| formula | symmetry | system | theory | remark | result | lab value |
|---|---|---|---|---|---|---|
| CaCdCl₄ | #12 | - | LDA (VWN) | doubtful | hole mass (harmonic mean over directions) 1.505 m_e | - |
| Ca2HfGeO6 | Fm-3m | - | PBE | doubtful | hole mass (harmonic mean over directions) 1.201 m_e | - |
| WSSe | #160 | two-dimensional structure, thickness of 2 layers | RPBE | - | hole mass (harmonic mean over directions) 1.003 m_e | - |
| Li₁₂Cl₉I₂Br | #12 | - | LAK | - | hole mass (harmonic mean over directions) 0.729 m_e | - |
| Au₃NbSe₃S | #160 | - | PW91 | - | hole mass (harmonic mean over directions) 0.460 m_e | - |
| AlGa₂Nb₃N₈ | #6 | - | PBE | doubtful | hole mass (harmonic mean over directions) 1.514 m_e | - |
| Bi2SeS2 | Pm | sheet, 1 layer | PBEsol+D3(BJ) | - | hole mass (harmonic mean over directions) 0.719 m_e | - |
| K₃RbPd₆Te₈ | #5 | - | WC | - | hole mass (harmonic mean over directions) 0.720 m_e | - |
| Cs₆Cu₂SO | #164 | - | PBE+D3(BJ) | doubtful | hole mass (harmonic mean over directions) 4.965 m_e | - |
| BiScSTe₂ | #160 | - | revPBE | - | hole mass (harmonic mean over directions) 0.134 m_e | - |
| Pb₅SSe₄ | #71 | - | PBE | doubtful | hole mass (harmonic mean over directions) 0.126 m_e | - |
| AgCu3O2 | R-3m | - | PW91+U | - | hole mass (harmonic mean over directions) 0.725 m_e | - |
| Sn₂HfGe₃Si₂O₁₆ | #25 | - | PBEsol | - | hole mass (harmonic mean over directions) 1.458 m_e; energy of mixing from SnGe2SiO8 and SnHf2SiO8 in the Imm2 structure 19.16 meV/atom | - |
| Li₂S₃ | #36 | - | PBEsol | - | hole mass (harmonic mean over directions) 1.131 m_e | - |
| Li₉BiSb₂ | #71 | - | PBEsol | - | hole mass (harmonic mean over directions) 0.252 m_e; shear modulus (Hill average) 26.29 GPa; Young's modulus (Hill average) 62.14 GPa; highest zone-centre vibration of the computed cell 400.4 cm⁻¹; energy of mixing from Li3Sb and Li3Bi in the Fm-3m structure 1.212 meV/atom; Poisson's ratio (Hill average) 0.182 | - |
| Li₃NbTe₄ | #215 | - | PBEsol | - | hole mass (harmonic mean over directions) 1.124 m_e; shear modulus (Hill average) 2.78 GPa; Young's modulus (Hill average) 7.45 GPa; elastic constant C11 20.27 GPa; elastic constant C12 1.62 GPa; elastic constant C44 0.84 GPa | - |
| Mg₃Cd₅Zn₂S₆Se₄ | #1 | - | PBEsol | - | hole mass (harmonic mean over directions) 0.650 m_e; energy of mixing from Cd4ZnS3Se2 and Mg4ZnS3Se2 in the Imm2 structure -2.276 meV/atom | - |
| Sn2SiGeO8 | P1 | - | PBEsol | doubtful | hole mass (harmonic mean over directions) 4.375 m_e | - |
| BaSrZr2O6 | Fm-3m | - | PBEsol | doubtful | hole mass (harmonic mean over directions) 1.218 m_e | - |
| Al₈P₃As₂Sb₃ | #6 | - | mBJ | - | hole mass (harmonic mean over directions) 0.304 m_e | - |
| Zn₄SnSiGe₂N₈ | #1 | - | PBEsol | - | hole mass (harmonic mean over directions) 0.540 m_e; energy of mixing from Zn2SnGeN4 and Zn2SiGeN4 in the Pc structure -0.959 meV/atom | - |
| Co2Br5Cl | Amm2 | - | LDA | - | hole mass (harmonic mean over directions) 3.287 m_e | - |
| NaBiZr2O6 | C2/m | - | revPBE | - | hole mass (harmonic mean over directions) 1.849 m_e | - |
| SnGe₂SiO₈ | #2 | - | WC | - | hole mass (harmonic mean over directions) 1.461 m_e; energy of mixing from Ge3SiO8 and Sn3SiO8 in the C2/m structure 28.40 meV/atom | - |
| Sr₂CaGa₃Ge₃H₃ | #146 | - | PBEsol | - | hole mass (harmonic mean over directions) 0.194 m_e; shear modulus (Hill average) 42.60 GPa; Young's modulus (Hill average) 101.0 GPa; highest zone-centre vibration of the computed cell 1158 cm⁻¹; energy of mixing from CaGaGeH and SrGaGeH in the P3m1 structure 1.389 meV/atom; Poisson's ratio (Hill average) 0.185 | - |
| rhombohedral Bi₂Se₃ | #166 | two-dimensional structure, thickness of 2 layers | r²SCAN+D3(BJ) | - | hole mass (harmonic mean over directions) 3.697 m_e | - |
| MgGeO₃ | #12 | - | PBEsol | - | hole mass (harmonic mean over directions) 2.843 m_e; shear modulus (Hill average) 71.08 GPa; Young's modulus (Hill average) 179.8 GPa; Poisson's ratio (Hill average) 0.265; longitudinal speed of sound in a polycrystal 7.087 km/s; transverse speed of sound in a polycrystal 4.008 km/s | MgGeO3 (ilmenite structure, R-3): longitudinal speed of sound = 7.97 km/s (polycrystal), transverse speed of sound = 4.21 km/s (polycrystal) |
| BaPbZrSnO₆ | #216 | - | PBE | doubtful | hole mass (harmonic mean over directions) 1.450 m_e | - |
| Ti₂N₂ClBr | #25 | - | LDA | - | hole mass (harmonic mean over directions) 0.253 m_e | - |
| monoclinic As₂Te₃ | - | - | PBE+D3(BJ) | - | hole mass (harmonic mean over directions) 0.152 m_e | hole mass = 0.5 m_e |
| NaBiSSe | #31 | - | PBEsol | doubtful | hole mass (harmonic mean over directions) 1.659 m_e | - |
| SnPtS₄ | #74 | - | PBEsol | - | hole mass (harmonic mean over directions) 0.633 m_e | - |